First-principles data

When the aqueous cleavage of the Si-C bond of Si(OH)3-CH3 (a cluster model of a low-k organosilicate) by water (3 further explicit waters, in pure water, an alternative to the lowest path found, direct path with no adduct) is calculated with ωB97M-V/C-PCM//B3LYP-D4 (remark: this method missed its lab check), the maximum Gibbs energy rise from the reactants or any minimum to a later transition state at 25 °C is 213.5 kJ/mol.

We ran transition-state theory on CCSD(T)//PBE0-D3(BJ) on the gas-phase reaction P(iBu)3 → PH(iBu)2 + Me2C=CH2 (remark: not checked against measurements) and found that its lg(k∞/s⁻¹) at T = 200 °C is -20.8, its lg(k∞/s⁻¹) at T = 300 °C is -14.8 and its lg(k∞/s⁻¹) at T = 400 °C is -10.5.

We ran r²SCAN+rVV10 on a Cl atom (bonded to Si of the surface) of reacted ClF3 (split into Cl (on Si) and 3 × F (on Si)) on Si(100)-2×1 surface saturated with H–Si–Si–OH dimers, all oriented the same way within a row (adsorbate coverage of 0.85 per nm²) (remark: other products may be lower) and found that its interatomic distance of the Cl-Si bond (adsorbate to substrate) is 2.03 Å and its height along the surface normal, measured from the adsorbate-free slab's topmost heavy atom is 0.9 Å.

When the gas-phase reaction SnMe3Et → SnHMe3 + C2H4 is calculated with CCSD(T)//PBE0-D3(BJ) (remark: not checked against measurements), the ΔH‡_298K for a single step is 333.1 kJ/mol.